| crystal | space group | experimental value | theory | remark | bulk modulus [GPa] |
|---|---|---|---|---|---|
| V6ZnHgN | I4/mmm | - | SevenNet-0 (machine-learned potential) | - | 165 |
| Zn4SSe2Te | R3m | - | DFT-PBEsol | - | 63 |
| Ti3Fe2Pd | P4/mmm | - | EAM (force field) | - | 137 |
| Ca2Pt2GaSn3 | Cm | - | DFT (r2SCAN) | - | 72 |
| Ni6AuAg3InSn | P3m1 | - | DFT-PBEsol | - | 131 |
| SnSeO5 | C2/c | - | MACE-MPA-0 (machine-learned potential) | - | 52 |
| VTaGe | P-62m | - | MACE-MPA-0 (machine-learned potential) | - | 195 |
| AgCdGaTe3 | Cm | - | DFT-PBEsol | - | 45 |
| TiFe2Al5 | I4/mmm | - | MACE-MPA-0 (machine-learned potential) | doubtful: it relaxed to a cell whose proportions differ from the given one's by over 8% | 131 |
| TiCoSn | P6_3/mmc | - | DFT-PBEsol | - | 159 |
| burnt lime | - | bulk modulus 105.9 GPa (polycrystal, 298 K, adiabatic) | DFT (LDA) | - | 130 |
| thortveitite-type cadmium pyrovanadate | - | - | hybrid DFT (HSE06) | - | 92 |
| RbKAu2 | Amm2 | - | PET-MAD-S 1.6 (machine-learned potential) | - | 17 |
| La2AlSi | Pmc2_1 | - | PET-OMAD-S (machine-learned potential) | - | 57 |
| Fe3CoPt2Ni6 | Pm | - | MACE-MPA-0 (machine-learned potential) | - | 198 |
| Ti7VC4 | R3m | - | hybrid DFT (HSE06) | - | 160 |